With r2SCAN+rVV10, we obtain for rhenium incorporated on the platinum sublattice (Re_{Pt}) in PtTe (platinum telluride) (No. 166) (on 1 of 14 sublattice sites) a substitution energy of 2.31 eV.
Calculations on oxygen incorporated on the nitrogen sublattice (O_{N}) (site 1 of 2) in Y₅TiN₆ (yttrium titanium nitride) (No. 12) (on 1 of 18 sublattice sites) with DFT (PBEsol) yield a substitution energy of -2.84 eV.